Calculated properties

According to r2SCAN, Bi3Ru3O11 in Pn-3, No. 201 has a 1D u_rms(Bi) at 298 K of 0.105 angstrom, a 1D u_rms(Ru) at 298 K of 0.055 angstrom and a 1D u_rms(O) at 298 K of 0.079 angstrom.